DFT results

Within r2SCAN+rVV10, SrTh<sub>2</sub>Se<sub>5</sub> (P2<sub>1</sub>/c, #14) is found to have a NN Th–Se separation of 2.84 Å and a NN Sr–Se separation of 3.10 Å.
Within r2SCAN+rVV10, BaCeCuTeSe2 (Cmcm) is found to have an average net Bader charge per Ba atom of 1.44 e, an average net Bader charge per Ce atom of 1.75 e, an average net Bader charge per Cu atom of 0.22 e, an average net Bader charge per Te atom of -1.04 e and an average net Bader charge per Se atom of -1.19 e.